DFT results

When CdPb<sub>4</sub>Te<sub>5</sub> (space group I4/mmm) is calculated with DFT (PBEsol), the energy of formation is -0.34 eV/atom.